First-principles data

1. BiPbAg (No. 12): DFT (PBEsol) volume 27.7 Å3/atom
2. CuNbTi2 (No. 225): r2SCAN+SOC near-Fermi-level density of states (DOS, window half-width ≈ 0.2 eV) 0.898 states/eV per atom, average Fermi velocity 2.740 10⁵ m/s
3. GaInCs2Se4 (No. 5): optB88-vdW enthalpy of mixing ΔH_mix from the C2/c end members CsGaSe2 and CsInSe2 4.839 meV atom⁻¹
4. CoLaH6 (No. 166), -1% (0001) biaxial strain: MS2 volume 8.2 Å3/atom